Calculated properties

Ti(NH$_{3}$)F$_{2}$(ads) → Ti(NH$_{3}$)F(ads) + F(ads) on TiN(100) with mixed N/Ti termination by r²SCAN+rVV10//rev-vdW-DF2 (remark: the same calculation in rev-vdW-DF2 missed its lab check) -> activation barrier from the adsorbed reactant 1.45 eV